Calculated properties

Calculations on Sc on Si's site in α-quartz SiO2 [P3221] (charge +1, spin 1, about C1 symmetry, nucleus: O with 2 Si at 1.62 Å, 5.2 Å from the atom with the most spin) with HSE (remark: a lower, rearranged state exists) yield a ¹⁷O Fermi contact term of -2.12 MHz, an anisotropic ¹⁷O hyperfine coupling constant b (A∥ = a + 2b) of -9.67 MHz, a ¹⁷O quadrupolar coupling constant CQ of -4.81 MHz, an asymmetry parameter η of 0.78, a Voronoi atomic spin population ρ of 0.104 electrons and a s-orbital spin population in the atom's PAW sphere of 0.001 electrons.
Calculations on interstitial Mo in monoclinic HfO2 [P21/c] (charge +2, spin 1, about Ci symmetry, nucleus: O with 4 Hf at 2.16 to 2.30 Å, 3.12 Å from the atom with the most spin, mean of 2 alike) with r2SCAN on HSE06 geometries (remark: the ground state is unsure; in a test radical the isotropic part was over 25% off the all-electron value) yield a ¹⁷O Fermi contact term of -3.97 MHz and an anisotropic ¹⁷O hyperfine coupling constant b (A∥ = a + 2b) of -1.68 MHz.